Computed values

According to HSE06, an N vacancy near the interface of Si3N4 on the polar faces of GaN (in the GaN, 1.4 Å away from interface 1 with Si3N4, gallium face (0001)) (remark: one site in one model; a lower state of another sort isn't counted; this method missed its lab check) has a (0/-1) charge transition level above the VBM of GaN of 3.20 eV.
According to TASK, Al2O3/GaN(0001) interface with a nearby oxygen vacancy (Ga-face (0001) GaN/a-Al2O3 interface 1, 4.8 Å into the Al2O3) (remark: one site in one model; a metastable level in HSE06; the same calculation in HSE06 missed its lab check) has a (+1/0) charge transition level above the VBM of GaN of 1.34 eV.
According to r²SCAN, (V_O + F) near the interface of polar-oriented GaN with overlying SiO2 (N-face (000-1) GaN/a-SiO2 interface 2, 1.4 Å into the SiO2) (remark: one site in one model; one charge is only metastable; its depth differs with its charge; the same calculation in HSE06 missed its lab check) has a (+1/-1) charge transition level above the VBM of GaN of 2.79 eV and a (0/-1) charge transition level above the VBM of GaN of 2.37 eV.
At the TASK level, a Ga vacancy near the interface of pseudomorphic Al0.25Ga0.75N on GaN(0001) (6.2 Å into the GaN from interface 1, the Ga face, (0001), of GaN against Al0.25Ga0.75N, at a site bonded to 4 N) (remark: one site in one model; the same calculation in HSE06 missed its lab check) shows a (0/-1) charge transition level above the VBM of GaN of 0.89 eV, a (-1/-2) charge transition level above the VBM of GaN of 1.31 eV and a (-2/-3) charge transition level above the VBM of GaN of 1.74 eV.
According to r²SCAN, interstitial H near the Al2SiO5/GaN(0001) interface (2.8 Å into amorphous Al2SiO5 from interface 2, N face (000-1) of GaN against Al2SiO5, bonded to 1 O at charge +1 and to 1 Al at charge -1) (remark: one site in one model; one charge is only metastable; the same calculation in HSE06 missed its lab check) has a (+1/0) charge transition level above the VBM of GaN of 4.00 eV.
At the HISS level, an Al vacancy near the pseudomorphic Al0.5Ga0.5N/GaN(0001) interface (3.5-Å depth in Al0.5Ga0.5N relative to interface 2, where Al0.5Ga0.5N meets the (000-1) N-face of GaN, 4 bonds to N) (remark: one site in one model; a metastable level in HSE06; a broken-symmetry spin state; the same calculation in HSE06 missed its lab check) shows a (+1/0) charge transition level above the VBM of GaN of 1.27 eV.
At the r²SCAN level, an O vacancy near the interface of HfO2 on GaN(0001) (1.9 Å into the amorphous HfO2 from interface 2, the N face, (000-1), of GaN against HfO2, at a site bonded to 2 Hf) (remark: one site in one model; one charge is only metastable; the glass itself may hold the carrier; the same calculation in HSE06 missed its lab check) shows a (+1/0) charge transition level above the VBM of GaN of 2.80 eV, a (0/-1) charge transition level above the VBM of GaN of 2.81 eV and a (-1/-2) charge transition level above the VBM of GaN of 3.26 eV.